First-principles data

Task: estimate the r²SCAN ΔSCF result for the vacancy–Si complex (V(As)–Si(As)) in zinc-blende GaAs (charge +2, atom: As with 4 Ga at 2.39 to 2.50 Å, 4.0 Å from the defect) (remark: such values missed their lab check; one k-point can split like atoms by about 0.3 eV).
Answer: As 3d core-level shift (CLS) referenced to the ideal bulk crystal 0.61 eV, initial-state component of the arsenic 3d XPS chemical shift, referenced to the defect-free host 0.63 eV and final-state relaxation contribution to the As 3d BE shift from the perfect-lattice value -0.02 eV

Task: estimate the HSE06 ΔSCF on r²SCAN geometries result for Sn on In's site in CuAu-I ordered InGaAs2 (P-4m2) (In and Ga in alternate (001) planes (the real alloy is mostly random), charge +1, atom: As with 2 Ga at 2.52 Å, 1 Sn at 2.62 Å and 1 In at 2.65 Å, 2.6 Å from the defect) (remark: such values missed their lab check; one k-point can split like atoms by about 0.3 eV).
Answer: As 3d core-level shift (CLS) referenced to the ideal bulk crystal 0.52 eV